Calculated properties

When SnNi2Tb2 in Immm, orthorhombic is calculated with r2SCAN, the V/N is 19.8 Å3/atom.